trigonal WMo2Se2S4 (P3m1) by hybrid DFT (HSE06) → high-frequency dielectric constant ε_∞ 10.9, index of refraction 3.31, Δn 1.496, reflectivity below the band gap 0.287, electronic polarisability 32.1 Å³ per formula unit
KS3 (P21/c) by hybrid DFT (HSE06) → high-frequency dielectric constant ε_∞ 3.87, index of refraction 1.97, Δn 0.240, reflectivity below the band gap 0.106, electronic polarisability 12.4 Å³ per formula unit